DFT results

r2SCAN+rVV10 predicts that antipolar orthorhombic (Pbca) Hf0.5Zr0.5O2 (clamped to the polar phase's (111) plane at -3% biaxial strain, in its own lowest orientation, one quasi-random Hf16Zr16O64 cell) has an effective coordination number of Hf of 6.8, an average bond distance of Hf to its bonded neighbors of 2.114 Å, an effective coordination number of Zr of 6.8, an average bond distance of Zr to its bonded neighbors of 2.125 Å, an effective coordination number of O of 3.4 and an average bond distance of O to its bonded neighbors of 2.117 Å. DFT (r2SCAN) predicts that Ir in Fm3̄m (under [110] uniaxial compressive stress) (remark: past the first instability in r2SCAN) has an interatomic distance of the Ir-Ir neighbours stretched most by the load at 19% strain in compression of 2.908 Å, an interatomic distance of the Ir-Ir neighbours stretched most by the load at 20% strain in compression of 2.938 Å and an interatomic distance of the Ir-Ir neighbours stretched most by the load at 22% strain in compression of 2.992 Å. ωB97M-V//ωB97X-D3(BJ) predicts that gaseous MnBr(CO)2 (name: bromodicarbonylmanganese) has a ΔE for cation relaxation from the neutral equilibrium structure of -0.55 eV. transition-state theory on r2SCAN+rVV10 predicts that one NO molecule in OSG (SiCOH) with a Si-CH₂-Si to Si-O-Si ratio of 1:3 (Si₃₂C₁₆O₄₈H₃₂ cell) (bottleneck in one amorphous cell, ringed by 7 Si, 1 C and 6 O atoms, centred 2.06 Å from the closest atom of the unperturbed matrix, shortest contact d(O–H) = 2.13 Å) (remark: not checked against measurements; the glass is a bond-switching model; the search can miss sites where the gas takes an electron or reacts; uncertain by an order of magnitude or more; a real film may be far more permeable) has a log10 P at 25 °C for that cell (dilute-gas permeability P in mol/(m·s·Pa)) of -29.0, a log10 P at 200 °C for that cell (dilute-gas permeability P in mol/(m·s·Pa)) of -23.9 and a log10 P at 400 °C for that cell (dilute-gas permeability P in mol/(m·s·Pa)) of -21.2. DFT (r2SCAN) gives Sn on Hf's site next to a vacancy of O in monoclinic HfO2 in P21/c (in its lowest form at each charge) (remark: not checked against measurements) a lowest eigenvalue of the elastic dipole tensor in charge state 0 (positive for lattice expansion) of -3.2 eV, an intermediate eigenvalue of the elastic dipole tensor in charge state 0 (positive for lattice expansion) of 1.1 eV and a maximum eigenvalue of the elastic dipole tensor P_ij for q = 0 (positive = expansive) of 2.6 eV. r2SCAN+rVV10 predicts that TiCl4 adsorbed on a full inhibitor layer of acetylacetone (enol) (bound by Hacac → C5H7O2* + ½ H2; 3.4 per nm²), less one molecule per cell, on bare TiN(100) slab (simulation cell cross-section 1.78 nm²) (remark: not checked against measurements; it binds more strongly between the inhibitors; the adsorbed precursor is ionized, so this holds only at about one per cell) has an energy of molecular adsorption, with negative values meaning bound of -0.99 eV. r2SCAN+rVV10 predicts that the reaction H* + H* → H2(g) (recombinative desorption) at an adatom and the nearest rest atom (Si-H and Ge-H) on otherwise clean adatom-terminated Si(111)(2×2) (periodic surface cell, 1.54 nm²) (remark: this method missed its lab check on barriers) has an energy barrier of 2.07 eV and a reverse reaction barrier relative to the adsorbed product state of 0.90 eV. HSE06 on r2SCAN geometries predicts that an O atom (bonded to 2 In and 2 Zn; 3.07 Å from the defect) (the higher in coupling of 2 such) at interstitial H (charge -1; as a hydroxyl; nearest metals Zn at 2.4 Å, In at 2.4 Å, In at 2.8 Å, Zn at 3.0 Å and In at 3.0 Å) in a-InZnO (In:Zn = 1:2) (remark: such values missed their lab check; a learned potential made the glass; it may ionize in a larger cell; metals trap two of the electrons, and in HSE06 such forms are almost never as stable as charge +1) has a C_Q(¹⁷O) of 2.68 MHz. DFT (r2SCAN) gives Ge interstitial migration in TaSi₂ in P6₂22 a magnetic moment of Ge at the transition state of 0.0 μB, a relaxation volume at the saddle point of 20.0 Å³, a shortest Ge-Si interatomic distance at the saddle point of 2.29 Å and a shortest Ge-Ta interatomic distance at the saddle point of 2.51 Å. transition-state theory on r2SCAN+rVV10 predicts that the reaction Hf(NMe2)4 → C8H23HfN4* + H* (by C-H scission; Hf(NMe2)4 = tetrakis(dimethylamido)hafnium) at a full inhibitor layer of (dimethylamino)trimethylsilane (bound by SiMe3(NMe2) → SiC5H14N* + ½ H2; 2.0 per nm²), less one molecule per cell, on W (110), bare (10 Pa gas pressure, 1.48 nm² cell) (remark: not checked against measurements; an unconfirmed saddle; with estimated vibrations) has an Arrhenius activation energy of the reaction from the adsorbed state at 250 °C of 0.34 eV, a lg(A/s⁻¹) for the forward reaction of the adsorbed reactant, T = 250 °C of 13.1, a log10 of the rate constant from the adsorbed state in s⁻¹ at 250 °C of 9.8, a log k_b (base 10, backward reaction, s⁻¹) at 250 °C of 4.6 and a log10 γ (γ = reaction probability per collision) at 250 °C of 0.0. ωB97M-V//PBE0-D3(BJ) predicts that the gas-phase reaction RhF5 → RhF4 + F (remark: not checked against measurements) has a reaction enthalpy at 298 K of 137.2 kJ mol⁻¹. rev-vdW-DF2 gives SiI2N(C(CH3)(NCH3))(CH3) adsorbed on Si-terminated CoSi2(111) (remark: this method missed its lab check) an E_f vs. CH₄(g), NH₃(g), SiH₄(g), HI(g) and H₂(g) of 0.26 eV. DFT (PBEsol) predicts that C substituting for O in a stack of amorphous Al₂O₃ sandwiched between TiN(001) electrodes, with 5.2 nm⁻² of excess O (2.0 Å from the outermost electrode layer at interface 1, site with 2 Al + 1 Ti nearest neighbours, areal density 8.6×10¹³ cm⁻²) (remark: one site in one model) has a number of electrons donated to the metal gate by the defect, Bader partitioning of -0.21 and a Bader charge on C of -1.64 e. LAK on r2SCAN geometries predicts that an O atom (bonded to 2 In and 1 Zn; 3.77 Å from the defect) at an O vacancy (charge 0; the missing O was bonded to 2 In and 1 Zn; nearest metals In at 1.3 Å, In at 2.2 Å, Zn at 2.8 Å, Ga at 3.2 Å and In at 3.5 Å) in a-InGaZnO (In:Ga:Zn = 3:1:1) (remark: such values missed their lab check; a learned potential made the glass; includes a lasting rearrangement of the glass) has a C_Q(¹⁷O) of 4.02 MHz. rev-vdW-DF2 gives a single Ru adatom on hydroxylated α-Al2O3(0001), with 15.3 bridging OH per nm² (unreacted with the surface) (remark: the same calculation in r2SCAN+rVV10 missed its lab check; rests on an intact structure that is metastable against reacting with the surface) an atomic binding energy to the surface, referenced to the atom in vacuum (positive if bound) of 0.83 eV. PBE0-D3(BJ) gives the gas-phase reaction GaH2(NHtBu) → GaH2 + NHtBu a d(Ga-N) to the leaving ligand in the reactant of 1.809 Å, an overall Wiberg-Mayer bond order between the leaving ligand and the rest of the complex of 1.13, a relaxed bond stiffness (inverse compliance) of the bond being cleaved of 374 N/m, an atoms-in-molecules (AIM) charge on the leaving ligand in the reactant of -0.52 e and an electronic dissociation energy to frozen fragments of 372 kJ mol⁻¹.